Pb2SSe (space group Imma) by GGA-PBE → mean electron mass 0.16 m_e